According to PET-OMat-S (machine-learned potential), the (001) surface of MgNiO3 (Pnma) (4.9 Å film) has a γ_surf of 0.9 J/m^2. According to GGA-PBEsol, the (010) surface of FeIr5 (Cm) (5.4 Å film) has a γ_surf of 3.4 J/m^2. At the MS-B86bl level, a (010)-oriented intermetallic TiW₃ surface (No. 71) (d_slab = 4.4 Å) (remark: doubtful: it includes the strain energy of another functional's geometry) shows a γ_surf of 3.0 J/m^2. At the PET-OMat-S (machine-learned potential) level, the (110) surface of HfTiSi4 (Pmma) (7.6 Å film) shows a γ_surf of 1.6 J/m^2. At the vdW-DF2 level, a (110)-oriented intermetallic ScRhPtZn surface (No. 216) (d_slab = 4.4 Å) (remark: doubtful: it includes the strain energy of another functional's geometry) shows a γ_surf of 1.0 J/m^2. According to HSE, the (010) surface of CaYO4 (Cm) (7.5 Å film) (remark: doubtful: it includes the strain energy of another functional's geometry) has a γ_surf of 0.8 J/m^2. At the GGA-PBEsol level, the (100) surface of Ga5P3As2 (C2) (13.1 Å film) shows a γ_surf of 1.1 J/m^2. According to HSE, the (100) facet of potassium sodium niobium selenide (K₂NaNbSe₄) (No. 121) (d_slab = 12.0 Å) has a γ_surf of 0.2 J/m^2. According to r²SCAN, a (101̄0)-oriented intermetallic ZrAuIn surface (No. 189) (d_slab = 12.4 Å) has a γ_surf of 1.5 J/m^2. According to PET-MAD-S 1.6 (machine-learned potential), a (110)-oriented intermetallic AgAl₃ surface (No. 129) (d_slab = 4.1 Å) has a γ_surf of 1.1 J/m^2. According to TM, a (112̄0)-oriented intermetallic PdNiCuIn₂ surface (No. 156) (d_slab = 8.6 Å) (remark: doubtful: it includes the strain energy of another functional's geometry) has a γ_surf of 1.3 J/m^2. According to optPBE-vdW, a (001)-oriented intermetallic La₃In₂Ga₂ surface (No. 12) (d_slab = 7.8 Å) (remark: doubtful: it includes the strain energy of another functional's geometry) has a γ_surf of 0.9 J/m^2. According to HSE, a (0001)-oriented intermetallic Mg₄PdZn₂ surface (No. 166) (d_slab = 7.2 Å) (remark: doubtful: it includes the strain energy of another functional's geometry) has a γ_surf of 0.8 J/m^2. According to HSE, a (100)-oriented intermetallic MgTiIrPt surface (No. 119) (d_slab = 8.3 Å) (remark: doubtful: it includes the strain energy of another functional's geometry) has a γ_surf of 2.2 J/m^2. At the HSE level, the (110) facet of nickel molybdenum germanide (Ni₂MoGe₃) (No. 26) (d_slab = 9.8 Å) (remark: doubtful: it includes the strain energy of another functional's geometry) shows a γ_surf of 2.0 J/m^2. At the optPBE-vdW level, a (101)-oriented intermetallic CaPd₄Sn₂ surface (No. 140) (d_slab = 14.5 Å) (remark: doubtful: it includes the strain energy of another functional's geometry) shows a γ_surf of 1.1 J/m^2. At the HSE12 level, a (110)-oriented intermetallic PtNiZn₃ surface (No. 15) (d_slab = 8.2 Å) (remark: doubtful: it includes the strain energy of another functional's geometry) shows a γ_surf of 1.5 J/m^2. According to BEEF-vdW, a (100)-oriented intermetallic Mg₅Zn₄ surface (No. 139) (d_slab = 4.4 Å) (remark: doubtful: it includes the strain energy of another functional's geometry) has a γ_surf of 0.7 J/m^2. According to WC, the (110) surface of Pb2CdSSe2 (I4mm) (11.9 Å film) (remark: doubtful: it includes the strain energy of another functional's geometry) has a γ_surf of 0.3 J/m^2. According to r²SCAN, the (010) surface of La5AuSn2 (Pbam) (12.8 Å film) has a γ_surf of 0.9 J/m^2. According to r²SCAN, a (001)-oriented K₂MgH₃F surface (No. 71) (d_slab = 13.3 Å) has a γ_surf of 0.1 J/m^2. At the rev-vdW-DF2 level, a (112̄0)-oriented intermetallic LaHg₂ surface (No. 191) (d_slab = 5.0 Å) (remark: doubtful: it includes the strain energy of another functional's geometry) shows a γ_surf of 0.9 J/m^2. According to GGA-PBEsol, a (010)-oriented intermetallic HfZr₃Nb surface (No. 2) (d_slab = 7.0 Å) has a γ_surf of 1.7 J/m^2. According to r²SCAN, a (100)-oriented intermetallic Ta₂AuAl surface (No. 139) (d_slab = 9.7 Å) has a γ_surf of 2.4 J/m^2. According to HSE, a (110)-oriented intermetallic Y₄ScCu₅ surface (No. 123) (d_slab = 9.6 Å) (remark: doubtful: it includes the strain energy of another functional's geometry) has a γ_surf of 1.2 J/m^2. According to GGA-PBEsol, the (110) facet of magnesium yttrium fluoride (MgY₂F₈) (No. 12) (d_slab = 11.0 Å) has a γ_surf of 1.0 J/m^2. At the GGA-PBEsol level, a (100)-oriented ordered Rb₀.₅Li₀.₅Br surface (No. 71) (d_slab = 10.7 Å) shows a γ_surf of 0.2 J/m^2. At the HISS level, the (101) surface of Pd5Ag (P4/mmm) (10.7 Å film) (remark: doubtful: it includes the strain energy of another functional's geometry) shows a γ_surf of 1.4 J/m^2. At the HSE level, the (001) surface of IrAg2Zn8 (Immm) (11.3 Å film) (remark: doubtful: it includes the strain energy of another functional's geometry) shows a γ_surf of 0.9 J/m^2. According to rev-vdW-DF2, the (100) facet of magnesium mercury sulfide (MgHg₂S₃) (No. 36) (d_slab = 18.4 Å) (remark: doubtful: it includes the strain energy of another functional's geometry) has a γ_surf of 0.3 J/m^2. At the r2SCAN+rVV10 level, a (001)-oriented intermetallic FeIr₂ surface (No. 12) (d_slab = 12.1 Å) (remark: not the ground state; doubtful: it includes the strain energy of another functional's geometry) shows a γ_surf of 3.2 J/m^2. According to HSE, a (001)-oriented intermetallic Hf₂Ni₂Zn₃ surface (No. 12) (d_slab = 11.6 Å) (remark: doubtful: it includes the strain energy of another functional's geometry) has a γ_surf of 1.6 J/m^2.